| compound | case | functional | remark | result |
|---|---|---|---|---|
| clean Si(001)-2×1 | band of the O-H stretch of OH bonded to Si (one mode per cell) at the reacting site after the step H2O(g) → OH* + H* (at the two atoms of one dimer (bare Si and bare Si)), 2.4 nm² cell | DFT (PBEsol) | not checked against measurements; the product may have lower forms; rough, from few k-points | integrated IR absorption intensity per cell, summed over both in-plane polarisations 96 km/mol |
| amorphous SiO2 with 4.1 OH per nm² | band of the Si-O stretch of OH bonded to Si (mixed with the bend of OH bonded to Si; the higher in wavenumber of 2 such; one mode per cell) at the reacting site before the step O-SiHCl2* + H2O → O-SiHCl(OH)* + HCl (earlier: SiHCl3 binds at O-H and loses Cl as HCl), 1.5 nm² cell | rev-vdW-DF2 | not checked against measurements; one small patch, and a learned potential made the glass | out-of-plane IR intensity per cell 110 km/mol |
| hydroxylated α-Al2O3(0001), with 15.3 bridging OH per nm² | band of the bend of OH bonded to two Al (the 3rd highest in wavenumber of 5 such; 4 modes per cell) at the reacting site after the step O-H* + MoCl5 → O-MoCl4* + HCl, 1.4 nm² cell | rev-vdW-DF2 | not checked against measurements; the product may have lower forms | out-of-plane IR intensity per cell 70 km/mol |
| OH-covered monoclinic HfO2(-111) (2.3 terminal OH nm⁻², 2.3 bridging OH nm⁻²) | band of the Hf-O stretch of OH bonded to two Hf (mixed with the skeletal bend at Hf bonded to two Cl and four O; one mode per cell) at the reacting site after the step O-HfCl3* + H2O → O-HfCl2(OH)* + HCl (earlier: HfCl4 binds at O-H and loses Cl as HCl), supercell cross-section 1.3 nm² | DFT (PBEsol) | not checked against measurements; the product may have lower forms; less sure, as it couples to atoms that were held | out-of-plane IR intensity per cell 12 km/mol |
| amorphous Si3N4 with 4.3 NH2 and 4.3 NH per nm² | band of the antisymmetric N-H stretch of hydrogen-bonded NH2 bonded to Si (one mode per cell), 1.2 nm² cell | DFT (PBEsol) | not checked against measurements; one small patch, and a learned potential made the glass; rough, from few k-points | integrated IR absorption intensity per cell, summed over both in-plane polarisations 96 km/mol |
| Ge(100)-2×1 saturated with one OH and one H per dimer (OH groups aligned on one side of the row) | band of the torsion of OH bonded to Ge (the lower in wavenumber of 2 such; one mode per cell) at the reacting site after the step O-H* + Hf(NEtMe)4 → O-Hf(NEtMe)3* + HNEtMe, supercell cross-section 1.3 nm² | DFT (PBEsol) | not checked against measurements; the product may have lower forms; rough, from few k-points | integrated IR absorption intensity per cell, summed over both in-plane polarisations 100 km/mol |
| clean Si0.75Ge0.25(001)-2×1 | band of the Si-Si stretch of SiH2 bonded to two Si (mixed with the motion of the slab's own bonds; Si-Si stretch of SiH2 bonded to Si; one mode per cell) at the reacting site after the step Si2H6(g) → Si2H5* + H* (at the two atoms of one dimer (bare Si and bare Si)), supercell cross-section 2.4 nm² | rev-vdW-DF2 | not checked against measurements; the product may have lower forms | out-of-plane IR intensity per cell 0.1 km/mol |